formula & space group & method & result \\
\hline
K2CeYSe4 & P2/m & HSE06 hybrid DFT & calculated band gap Eg 2.8 eV \\
CdHK2Sb & P21/m & r2SCAN+rVV10 shifted to the HSE06 gap & calculated energy difference ΔE (absorption onset minus band gap) 0.23 eV; direct absorption onset at α = 10 μm⁻¹ 2.43 eV; coefficient of direct absorption for 589 nm light 2.3 per μm; photovoltaic efficiency limit of a 0.5 μm film from direct optical transitions 24.3 % \\